Task: estimate the r²SCAN result for Hf₃RhAu₂Al₃ (P6̄2m, no. 189).
Answer: compression modulus 159 GPa

Q: What does r²SCAN give for Ba₂Ga₃Al₄Si (P4̄m2, no. 115)?
A: The compression modulus is 57 GPa.